DFT results

- orthorhombic AgGa$_{2}$AsSeS in C222$_{1}$, No. 20: PET-OMat-S (machine-learned potential) formation energy from the elements -0.41 eV per atom
- orthorhombic TiCoNi$_{2}$Al$_{2}$ in Cmmm, No. 65: PET-OMat-S (machine-learned potential) formation energy from the elements -0.57 eV per atom
- monoclinic Au$_{5}$Ga$_{2}$Pb$_{2}$ in C2/m, No. 12: vdW-DF-cx (remark: doubtful: it includes the strain energy of another functional's geometry) formation energy from the elements -0.11 eV per atom
- monoclinic ZnCoTe$_{2}$O$_{6}$ in P2$_{1}$/c, No. 14: HSE06 formation energy from the elements -1.16 eV per atom
- tetragonal V$_{2}$Pt$_{9}$Ga in P4/mmm, No. 123: WC (remark: doubtful: it includes the strain energy of another functional's geometry) formation energy from the elements -0.48 eV per atom
- GaAl3SbPAs2 in Amm2: r2SCAN formation energy from the elements -0.49 eV per atom
- monoclinic HgZn$_{7}$S$_{7}$Te in Pm, No. 6: vdW-DF-cx (remark: doubtful: it includes the strain energy of another functional's geometry) formation energy from the elements -0.69 eV per atom
- triclinic Zn$_{7}$Ga$_{3}$ in P$\bar{1}$, No. 2: OFR2 (remark: doubtful: it includes the strain energy of another functional's geometry) formation energy from the elements 0.06 eV per atom
- BiSb3As4Se4 in Cm: MACE-MPA-0 (machine-learned potential) (remark: doubtful: it includes the strain energy of another functional's geometry) formation energy from the elements -0.07 eV per atom
- Cs2NaLiGe2F12 in C2: PBEsol formation energy from the elements -2.77 eV per atom
- Fe3Pt4Ni2 in C2/m: r2SCAN+rVV10 (remark: doubtful: it includes the strain energy of another functional's geometry) formation energy from the elements -0.26 eV per atom
- monoclinic Sc$_{2}$STe$_{2}$ in Cm, No. 8: r2SCAN+D3(BJ) formation energy from the elements -1.49 eV per atom